Formula, Case, Functional, Remark, Diffusion cross section at 100 eV [Å²], Diffusion cross section at 300 eV [Å²], Diffusion cross section at 1000 eV [Å²], Diffusion cross section at 3000 eV [Å²]
neutral Cl atom interacting with a neutral Hg atom in vacuum, "vs. E_cm, classical scattering on the repulsive part of V(r), lowest state found", scalar-relativistic ωB97M-V, not checked against measurements, 4.37, 2.71, 1.48, 0.759